DFT results

Formula, Space group, Case, Functional, Remark, Result
diamond-cubic Ge, Fd-3m, "Ga on Ge's site next to S on Ge's site, at the measured lattice, charge 0, spin 1/2, about C3v symmetry, nucleus: Ge with 4 Ge at 2.45 to 2.46 Å, 2.45 Å from the atom with the most spin, mean of 6 alike", r2SCAN on HSE06 geometries, the cell is far too small for this state; sensitive to the k-mesh, net unpaired spin inside the atomic Voronoi polyhedron 0.014 electrons
Si (silicon), -, "vacancy-Li pair (V_{Si}–Liᵢ), charge +1, spin 1, about C3v symmetry, nucleus: Si with 4 Si at 2.35 to 2.36 Å, 3.69 Å from the atom with the most spin, mean of 6 alike", r2SCAN on HSE06 geometries, -, net unpaired spin inside the atomic Voronoi polyhedron 0.032 electrons
A-lanthana, -, "Al-Y pair (Al_{La}–Y_{La}), charge +1, spin 1/2, about C1 symmetry, nucleus: La with 7 O at 2.34 to 2.84 Å, 4.62 Å from the atom with the most spin", DD-PBE0 on HSE06 geometries, "a lower, rearranged state exists", net unpaired spin inside the atomic Voronoi polyhedron 0.004 electrons
α-quartz SiO2, P3221, "S on O's site next to interstitial Na, charge 0, spin 1/2, about C1 symmetry, nucleus: Si with 4 O at 1.59 to 1.62 Å, 3.14 Å from the atom with the most spin", DD-PBE0 on HSE06 geometries, -, net unpaired spin inside the atomic Voronoi polyhedron 0.011 electrons
3C-SiC, F-43m, "Au on Si's site, 3C polytype, charge -1, spin 1, about C3v symmetry, nucleus: C with 3 Si at 1.81 to 1.82 Å and 1 Au at 2.11 Å, 2.11 Å from the atom with the most spin", r2SCAN on HSE06 geometries, the ground state is unsure, net unpaired spin inside the atomic Voronoi polyhedron 0.039 electrons
HfZrO₄ (HZO), "Pc, No. 7", "substitutional Co impurity at the Hf site (Co_{Hf}), polar orthorhombic phase, Hf and Zr in alternate (001) planes, charge -3, spin 1, about C1 symmetry, nucleus: Co with 3 O at 2.02 to 2.09 Å, part of the defect and with the most spin", hybrid DFT (HSE06), -, net unpaired spin inside the atomic Voronoi polyhedron 2.038 electrons; integrated s spin density inside the atomic PAW sphere 0.001 electrons; p-orbital spin population in the atom's PAW sphere 0.012 electrons; d-orbital spin population in the atom's PAW sphere 2.027 electrons
zinc-blende GaP, F-43m, "Li on Ga's site, charge -1, spin 1/2, about C3v symmetry, nucleus: Ga with 4 P at 2.36 to 2.37 Å, 4.39 Å from the atom with the most spin, mean of 3 alike", PBEsol on HSE06 geometries, -, net unpaired spin inside the atomic Voronoi polyhedron 0.000 electrons
monoclinic hafnia, -, "F-Y pair (F_{O}–Y_{Hf}), charge +1, spin 1/2, on the O site with 3 Hf at a mean 2.08 Å, about C1 symmetry, nucleus: O with 3 Hf at 2.04 to 2.16 Å, 2.83 Å from the atom with the most spin", r2SCAN on HSE06 geometries, -, net unpaired spin inside the atomic Voronoi polyhedron 0.053 electrons
monoclinic ZrO2, P21/c, "Nb on Zr's site next to Si on Zr's site, charge 0, spin 1/2, about C1 symmetry, nucleus: Zr with 7 O at 2.03 to 2.36 Å, 3.5 Å from the atom with the most spin", DD-PBE0 on HSE06 geometries, -, net unpaired spin inside the atomic Voronoi polyhedron 0.004 electrons
rutile tin dioxide, -, "Zn-vacancy pair (Zn_{Sn}–V_{O}), charge +1, spin 1/2, about Cs symmetry, nucleus: Sn with 6 O at 1.99 to 2.17 Å, 2.17 Å from the atom with the most spin", r2SCAN on HSE06 geometries, -, net unpaired spin inside the atomic Voronoi polyhedron -0.007 electrons
cubic diamond (carbon), -, "substitutional Cd atom (Cd_{C}), charge -1, spin 1/2, about C3v symmetry, nucleus: C with 3 C at 1.48 to 1.50 Å and 1 Cd at 1.90 Å, 3.09 Å from the atom with the most spin, mean of 3 alike", r2SCAN on HSE06 geometries, -, net unpaired spin inside the atomic Voronoi polyhedron 0.051 electrons
InP (indium phosphide), -, "substitutional Si impurity at the P site (Si_{P}), charge 0, spin 1/2, about Cs symmetry, nucleus: P with 4 In at 2.56 to 2.57 Å, 4.2 Å from the atom with the most spin, mean of 2 alike", hybrid DFT (HSE06), sensitive to the k-mesh, net unpaired spin inside the atomic Voronoi polyhedron 0.059 electrons; integrated s spin density inside the atomic PAW sphere 0.001 electrons; p-orbital spin population in the atom's PAW sphere 0.034 electrons